Calculated properties

## (010) monoclinic Sr5LaAlHf3Ge2O18 surface in Cm, against: GaN
band alignment (HSE06, as a correction to r²SCAN) results
remark: a learned potential puts a cut that couldn't be used 0.20 J/m² lower
ΔE_c relative to GaN (HSE06): 2.16 eV
HSE06 valence band offset (hole barrier) from GaN: 1.05 eV
minimum carrier injection barrier from GaN at the lowest-energy surface in HSE06: 1.05 eV